Simulation summary

| Formula | Symmetry | System | Functional | Remark | Result |
|---|---|---|---|---|---|
| rhombohedral ruthenium nickel germanide RuNiGe₄ | R-3m, rhombohedral | - | PET-OMat-S (machine-learned potential) | - | bulk modulus 120 GPa |
| rhombohedral barium aluminum tin oxide BaAl₂SnO₆ | R32, rhombohedral | - | WC | doubtful: the gap is so narrow that the bands may be inverted | hole mass (harmonic mean over directions) 0.972 m_e |
| orthorhombic Nb-W-Mo compound NbW₂Mo₂ | Fmm2, orthorhombic | -1.5% (001) biaxial strain | DFT-PBEsol | - | volume 15.6 Å³ per atom |
| rhombohedral SnGeSb₄S₈ | R-3m, rhombohedral | - | DFT (LDA) | - | electron effective mass 0.22 electron masses |
| trigonal barium strontium zirconium oxide Ba₂SrZr₃O₉ | P-3m1, trigonal | - | DFT-PBE | - | formation energy -3.29 eV per atom |
| tetragonal strontium aluminum zirconium oxide SrAl₂ZrO₆ | I-42m, tetragonal | - | LAK | - | electron effective mass 1.24 electron masses |
| hexagonal NaAlSiO₄ | P6₃, hexagonal | - | DFT-PBE | - | electron effective mass 0.51 electron masses |
| orthorhombic ordered Al₀.₅In₀.₅Sb | Ima2, orthorhombic | - | PBE+D3 | - | energy relative to the P-4m2 order 3.971 meV/atom |